Calculated properties

Sn₂Ge₂SSe₃ [Pm, #6] | LDA | theoretical band gap: 0.54 eV